{"formula": "O vacancy with 2 N in place of 2 O beside it near the interface of amorphous Al2O3 on β-Ga2O3(-201)", "case": "1.1 Å from interface 1 on the β-Ga2O3 side", "xc": "TASK", "remark": "one site in one model; involves a charge at which two N have bonded as N2 or its anion; the defect moves or rebonds away from this site; includes a wider rearrangement of the stack; a broken-symmetry spin state; the same calculation in HSE06 missed its lab check", "(+6/+2) charge transition level above the VBM of β-Ga2O3 [eV]": 0.91, "(+4/+2) charge transition level above the VBM of β-Ga2O3 [eV]": 0.74}